DFT results

We ran DD-PBE0 on HSE06 geometries on Si on C's site next to interstitial C in 4H-SiC in P63mc (4H polytype, charge +1, spin 1/2, on the quasi-cubic site of C, about Cs symmetry, nucleus: Si with 1 C at 1.90 Å and 4 Si at 2.18 to 2.33 Å, part of the defect, 1.9 Å from the atom with the most spin) (remark: this charge is never the stable one; the isotropic part lacks core polarization) and found that its ²⁹Si a_iso is 21.6 MHz and its A_dip(²⁹Si) (A∥ = A_iso + 2A_dip) is -3.07 MHz.